Calculated properties

Q: What does PW6B95-D3(BJ)//ωB97X-D3(BJ) give for the gas-phase insertion Al(CH3CH(CH3)O)(CH3)2 + SiH2 → Al(CH3CH(CH3)O)(SiH2CH3)(CH3)?
A: The reaction enthalpy ΔH_r (298 K) is -226.9 kJ/mol.

Task: estimate the PBE0-D3(BJ)//ωB97X-D3(BJ) result for the gas-phase ligand exchange via proton transfer Al(CH₃)₃ + (CH₃)₃CNH₂ → Al((CH₃)₃CNH)(CH₃)₂ + CH₄.
Answer: reaction enthalpy ΔH_r (298 K) -94.7 kJ/mol